- SrCdH₄F₈ in No. 22: LAK (remark: doubtful: it includes the strain energy of another functional's geometry) formation enthalpy -2.48 eV/atom
- HfAuAg₄ in No. 216: rev-vdW-DF2 (remark: doubtful: it includes the strain energy of another functional's geometry) formation enthalpy 0.05 eV/atom